PET-OMAD-S (machine-learned potential) run on AgTl3Te2 (space group P21/c), neutral Te-on-Tl antisite defect (8-fold site), 24-site supercell, all Δμ = 0 relative to the elemental phases finished: formation enthalpy = 1.01 eV
SOGGA11 run on Ti3AuC (space group Cmcm) finished: density of states N(E) averaged over approximately EF ± 0.4 eV = 0.770 states/eV per atom
PBEsol run on FePd3 (space group P63/mmc), Co dopant on a Fe site, 1/6 substitution finished: energy of substitution = 0.60 eV
r²SCAN run on Ga2AlAs3 (space group R3), In substituting for Al (site 2 of 2), 1 in 4 finished: energy of substitution = 0.60 eV